DFT results

* monoclinic Ga2O3, substitutional S impurity at the O site next to a missing O atom, on O bonded to 3 Ga at 1.91 Å on average and O bonded to 3 Ga at 1.91 Å on average, magnetization 1 μB per cell at charge +1 and 0 μB per cell at charge 0, not the lowest-energy form at charge 0: r²SCAN (remark: one charge is never the lowest (negative U); such barriers missed their lab check, and real ones can be far lower) electron capture barrier Eb (classical, CCD, initial charge state q = +1) 0.01 eV, nonradiative electron capture barrier in the Marcus approximation, charge state +1 before capture 0.02 eV
* baddeleyite (ZrO2), substitutional Cd impurity at the Zr site, total magnetization (μB): 1 for q = -1, 0 for q = -2: HSE06 (remark: one charge is never the lowest (negative U); the carrier changes its orbital on the way; such barriers missed their lab check, and real ones can be far lower) electron capture barrier Eb (classical, CCD, initial charge state q = -1) 1.29 eV, nonradiative electron capture barrier in the Marcus approximation, charge state -1 before capture 2.08 eV